Computed values

- intermetallic Pd19Tl5(312) slab (Pmmm): RPBE adsorption energy of H by RPBE -0.48 eV, adsorption energy of OH by RPBE 0.76 eV, adsorption energy of H less that of OH by RPBE -1.24 eV
- HMo3N3(0001) slab (P-3m1): RPBE adsorption energy of H by RPBE -1.07 eV, adsorption energy of OH by RPBE 1.09 eV, adsorption energy of H less that of OH by RPBE -2.16 eV
- CsPd3PtTe2 (Amm2), (001) surface: RPBE adsorption energy of H by RPBE 0.14 eV
- intermetallic ScGa3Al2 (P4/mmm): RPBE adsorption energy of H by RPBE -0.23 eV
- Ti3Ta4Ni19Te2 (titanium tantalum nickel telluride) (P-4m2), (001)-oriented surface: RPBE adsorption energy of H by RPBE -0.17 eV, adsorption energy of S by RPBE 1.62 eV, adsorption energy of H less that of S by RPBE -1.79 eV
- intermetallic Tm2Ru2Sn(11-1) slab (C2/c): RPBE adsorption energy of H by RPBE -0.63 eV, adsorption energy of NH2 by RPBE -0.72 eV, adsorption energy of H less that of NH2 by RPBE 0.09 eV
- Mn6Ge (manganese germanide) (C2/m), (001)-oriented surface: RPBE (remark: relaxed again to a volume 10% smaller than its try's) adsorption energy of H by RPBE -0.33 eV, adsorption energy of N by RPBE -1.51 eV, adsorption energy of H less that of N by RPBE 1.18 eV
- intermetallic NiPt3(0001) slab (R-3m), slab: large: RPBE adsorption energy of H by RPBE -0.13 eV, adsorption energy of O by RPBE 2.01 eV, adsorption energy of H less that of O by RPBE -2.14 eV
- CoScTe (cobalt scandium telluride) (F-43m), (110)-oriented surface: RPBE adsorption energy of H by RPBE -0.90 eV
- L10 MnGa (P4/mmm), (110) surface, slab: large: RPBE adsorption energy of H by RPBE 0.10 eV, adsorption energy of N by RPBE 0.06 eV, adsorption energy of H less that of N by RPBE 0.04 eV
- intermetallic NiCu2Au5(112) slab (P4/mmm), slab: large: RPBE adsorption energy of H by RPBE -0.10 eV, adsorption energy of S by RPBE -0.88 eV, adsorption energy of H less that of S by RPBE 0.77 eV
- intermetallic TaMnGa6(112) slab (P4/mmm), slab: large: RPBE adsorption energy of H by RPBE -0.29 eV
- intermetallic Fe2Co(103) slab (P4/mmm): RPBE adsorption energy of H by RPBE -0.54 eV, adsorption energy of N by RPBE -0.72 eV, adsorption energy of H less that of N by RPBE 0.19 eV
- Sc4ZrN5 (scandium zirconium nitride) (Cmmm): RPBE adsorption energy of H by RPBE 0.27 eV
- intermetallic IrPt3Pb4(001) slab (P21/m), slab: large: RPBE adsorption energy of H by RPBE -0.33 eV, adsorption energy of S by RPBE -0.41 eV, adsorption energy of H less that of S by RPBE 0.09 eV
- CdIn2SnAs4 (I-42m), (102) surface: RPBE (remark: relaxed again to a volume 12% larger than its try's) adsorption energy of H by RPBE 0.00 eV
- COZr2(10-14) slab (R-3m), slab: large: RPBE adsorption energy of H by RPBE -0.28 eV
- intermetallic V4CoNi3Cu4(001) slab (P2/m), slab: large: RPBE adsorption energy of H by RPBE -0.14 eV, adsorption energy of S by RPBE -0.89 eV, adsorption energy of H less that of S by RPBE 0.75 eV
- Ta2Ru3Te (I4/mmm), (001) surface, slab: large: RPBE adsorption energy of H by RPBE 0.34 eV, adsorption energy of OOH by RPBE 4.55 eV, adsorption energy of H less that of OOH by RPBE -4.22 eV
- intermetallic Ta2ReAu(001) slab (P4/nmm), slab: large: RPBE adsorption energy of H by RPBE 0.05 eV
- Sr2Pd12P7 (strontium palladium phosphide) (P-3), (3-2-11)-oriented surface: RPBE adsorption energy of H by RPBE -0.38 eV, adsorption energy of S by RPBE -0.68 eV, adsorption energy of H less that of S by RPBE 0.29 eV
- intermetallic ScZrBi2(10-10) slab (P-3m1): RPBE adsorption energy of H by RPBE -0.46 eV, adsorption energy of NH by RPBE -0.81 eV, adsorption energy of H less that of NH by RPBE 0.35 eV
- B20 CoGe(110) slab (P213): RPBE adsorption energy of H by RPBE -0.07 eV, adsorption energy of S by RPBE -0.94 eV, adsorption energy of H less that of S by RPBE 0.87 eV
- InGe6Se8 (R-3), (0001) surface: RPBE adsorption energy of H by RPBE -0.22 eV
- NaCl-type BaO(100) slab, slab: large: RPBE adsorption energy of H by RPBE 0.48 eV, adsorption energy of CO by RPBE -0.73 eV, adsorption energy of H less that of CO by RPBE 1.22 eV
- Co28Ni (I-43m), (100) surface: RPBE adsorption energy of H by RPBE -0.41 eV
- TaRu2 (I4/mmm), (001) surface, slab: large: RPBE adsorption energy of H by RPBE -0.37 eV
- AgIrTe4 (P2/m), (100) surface: RPBE (remark: relaxed again to a volume 11% larger than its try's) adsorption energy of H by RPBE 0.01 eV
- intermetallic Ir2Pt2Zn(0001) slab (R-3m), slab: large: RPBE adsorption energy of H by RPBE 0.01 eV, adsorption energy of OOH by RPBE 4.61 eV, adsorption energy of H less that of OOH by RPBE -4.60 eV
- Mn13Si3 (manganese silicide) (P4mm), (101)-oriented surface: RPBE adsorption energy of H by RPBE -0.91 eV, adsorption energy of N by RPBE -1.07 eV, adsorption energy of H less that of N by RPBE 0.16 eV
- Co2Si-type GeNi2(100) slab: RPBE adsorption energy of H by RPBE -0.04 eV, adsorption energy of S by RPBE -0.85 eV, adsorption energy of H less that of S by RPBE 0.81 eV
- intermetallic Cu3Sn(10-10) slab (P63/mmc), slab: large: RPBE adsorption energy of H by RPBE -0.12 eV, adsorption energy of CH3 by RPBE 0.85 eV, adsorption energy of H less that of CH3 by RPBE -0.96 eV